PBE+D3(BJ) gives MgAl$_2$O$_4$ [Imma, #74] (remark: doubtful: it includes the strain energy of another functional's geometry) an E − E(R3m) of -3.81 meV atom⁻¹.

PET-OMat-S (machine-learned potential) gives GeSe [P63mc] (remark: doubtful: it includes the strain energy of another functional's geometry) an E − E(R3m) of 102.3 meV atom⁻¹.